Calculated properties

Sc₂Mg₂Se₅ (No. 10); r2SCAN+rVV10; formation energy: -1.75 eV/atom